Calculated properties

Task: estimate the r²SCAN result for TaPd3Au (C2/m, #12).
Answer: plasma frequency 3.24 eV, rms Fermi velocity 3.99 ×10⁵ m/s, resistivity times mean free path 21.0 ×10⁻¹⁶ Ω m², lowest plasma frequency 2.36 eV, highest plasma frequency 3.99 eV and resistivity times mean free path along best axis 14.7 ×10⁻¹⁶ Ω m²

Q: What does r²SCAN give for Ti12Zn3Ga (P4/mmm, #123)?
A: The plasma frequency is 2.44 eV, the rms Fermi velocity is 2.09 ×10⁵ m/s, the resistivity times mean free path is 18.8 ×10⁻¹⁶ Ω m², the lowest plasma frequency is 2.31 eV, the highest plasma frequency is 2.69 eV and the resistivity times mean free path along best axis is 16.9 ×10⁻¹⁶ Ω m².